HfLaO₅Sc (space group P2₁/c, monoclinic) by DFT-r2SCAN => enthalpy of formation -3.74 eV/atom
AuSbO2 (space group P21/c) by r2SCAN+rVV10 => enthalpy of formation -1.09 eV/atom
Li₂O₅V₃ (space group C2/m, monoclinic) by r2SCAN+U => enthalpy of formation -2.43 eV/atom
Cs₅ISe₂ (space group I4/mcm, tetragonal) by DFT-r2SCAN => enthalpy of formation -1.38 eV/atom
GdZn3O4 (space group P-1) by DFT-r2SCAN => enthalpy of formation -2.12 eV/atom
C₃Ge₃Sb₂ (space group P3m1, trigonal) by r2SCAN+rVV10 => enthalpy of formation 0.60 eV/atom
CoMgP₄W₂ (space group P6̄m2, hexagonal) by r2SCAN+rVV10 => enthalpy of formation -0.54 eV/atom
KO₂Ta (space group P6₃/mmc, hexagonal) by r2SCAN+rVV10 => enthalpy of formation -2.37 eV/atom